First-principles data

formula & symmetry & system & method & remark & volume per atom [Å^3/atom] \\
\hline
C$_{2}$N$_{2}$O$_{6}$S$_{2}$ & C2/c, No. 15 & under 6 GPa & r²SCAN+D3(BJ) & - & 10.5 \\
CoMn$_{7}$ & R-3m, No. 166 & - & r²SCAN & - & 14.7 \\
Ba$_{2}$Br$_{2}$MgS$_{2}$ & I4/mmm, No. 139 & - & WC & - & 28.7 \\
BaCuSb & P6$_{3}$/mmc, No. 194 & - & PET-MAD-S 1.6 (machine-learned potential) & - & 29.2 \\
GeInPt$_{5}$ & P4/mmm, No. 123 & (001) in-plane biaxial strain of +0.75% & MACE-MPA-0 (machine-learned potential) & - & 16.7 \\
Co$_{2}$Ni$_{2}$SiSn & Pmc2$_{1}$, No. 26 & - & PET-OMat-S (machine-learned potential) & - & 12.4 \\
AlRh$_{3}$ & Pmmn, No. 59 & - & PBEsol & - & 13.5 \\
Se$_{4}$V$_{5}$ & I4/m, No. 87 & - & r²SCAN & - & 15.9 \\
In3B2As5 & Imm2 & +3% biaxial strain in the (100) plane & PBEsol & - & 22.3 \\
F$_{12}$P$_{2}$Pd & P-1, No. 2 & - & rev-vdW-DF2 & - & 12.6 \\
Mn2CoSi3 & Cmmm & - & PBEsol & not the ground state & 13.0 \\
B$_{2}$Co$_{3}$Fe & Fmm2, No. 42 & - & PET-OMat-S (machine-learned potential) & - & 8.8 \\